Simulation summary

With r²SCAN, we obtain for Ag1 Cu1 In1 Zn1 (F-43m) (remark: doubtful) a mean Fermi velocity of 15.69 10⁵ m/s.

Calculations on Ag1 Cd1 Cu1 (I4mm) with LDA (remark: doubtful) yield a mean Fermi velocity of 12.65 10⁵ m/s.